The point defect Hf_{Ta} in LuTaO4 (lutetium tantalate) [P2_1/c] (1 out of 8) was studied in r2SCAN, where its lattice parameter a equals 7.498 Å, its cell length b equals 5.231 Å, its lattice parameter c equals 7.487 Å, its mean distance between the dopant and its 6 nearest neighbours equals 2.077 Å and its relative variation of the volume per atom equals 0.137 %.
Within r2SCAN, Ag substituting for Au in CuPd6AuSn4 [P-3m1] (1 in 4) is found to have a lattice parameter a of 4.548 Å, a lattice parameter c of 11.30 Å, a mean distance between the dopant and its 14 nearest neighbours of 2.989 Å and a relative variation of the volume per atom of 0.018 %.